Calculated properties

Task: estimate the DFT-r2SCAN result for TaMnB3 (Cmcm).
Answer: mean Ta Bader volume 10.9 Å³, mean Mn Bader volume 9.4 Å³ and mean B Bader volume 8.1 Å³

Task: estimate the DFT-r2SCAN result for Rh₃Zn₂Ga (Cmmm).
Answer: mean Rh Bader volume 16.2 Å³, mean Zn Bader volume 10.4 Å³ and mean Ga Bader volume 10.7 Å³

Q: What does DFT-r2SCAN give for Zr₃NiAu₂Al₃ (P6̄2m)?
A: The mean Zr Bader volume is 14.5 Å³, the mean Ni Bader volume is 24.8 Å³, the mean Au Bader volume is 29.9 Å³ and the mean Al Bader volume is 10.3 Å³.

Task: estimate the DFT-r2SCAN result for BaZn₅Ga₇ (Imm2).
Answer: mean Ba Bader volume 25.1 Å³, mean Zn Bader volume 15.9 Å³ and mean Ga Bader volume 18.9 Å³

Q: What does r²SCAN+rVV10 give for Ba2GeTe2Se2 (P21/m)?
A: The mean Ba Bader volume is 28.1 Å³, the mean Ge Bader volume is 16.9 Å³, the mean Te Bader volume is 47.6 Å³ and the mean Se Bader volume is 34.0 Å³.

Task: estimate the DFT-r2SCAN result for NaAmTiO4 (P21/m).
Answer: mean Na Bader volume 9.0 Å³, mean Am Bader volume 17.0 Å³, mean Ti Bader volume 7.0 Å³ and mean O Bader volume 14.2 Å³

Q: What does DFT-r2SCAN give for SrPt₂Zn₅ (Immm)?
A: The mean Sr Bader volume is 19.0 Å³, the mean Pt Bader volume is 25.1 Å³ and the mean Zn Bader volume is 16.0 Å³.

Q: What does r²SCAN+rVV10 give for CsRe₃S₄Br₂ (P2₁/c)?
A: The mean Cs Bader volume is 38.2 Å³, the mean Re Bader volume is 13.2 Å³, the mean S Bader volume is 26.9 Å³ and the mean Br Bader volume is 37.5 Å³.

Q: What does r²SCAN+rVV10 give for C₁₈H₁₉NO (P1̄)?
A: The mean C Bader volume is 10.2 Å³, the mean H Bader volume is 6.8 Å³, the mean O Bader volume is 15.8 Å³ and the mean N Bader volume is 13.0 Å³.

Q: What does DFT-r2SCAN give for FeNi₃ (P6̄m2)?
A: The mean Fe Bader volume is 10.5 Å³ and the mean Ni Bader volume is 11.0 Å³.

Task: estimate the r²SCAN+U result for Cs2PuI6 (Fm-3m).
Answer: mean Cs Bader volume 43.7 Å³, mean Pu Bader volume 20.8 Å³ and mean I Bader volume 53.8 Å³

Task: estimate the DFT-r2SCAN result for Ni₄S (P4̄2₁c).
Answer: mean Ni Bader volume 10.6 Å³ and mean S Bader volume 12.1 Å³